crystal & system & functional & shortest Ni-Ni distance within the cluster [Å] & shortest distance to a surface O atom [Å] & net Bader charge on the cluster [e] & net Hirshfeld spin moment on the cluster [μB] & adhesion energy against the free cluster frozen in this shape (positive if bound) [eV] \\
\hline
a 3-atom Ni cluster on hydroxylated monoclinic HfO2(-111), with 2.3 terminal OH and 2.3 bridging OH per nm² & lowest heaped or upright form & r²SCAN+rVV10 & 2.17 & 1.87 & 0.16 & 2.1 & 4.05 \\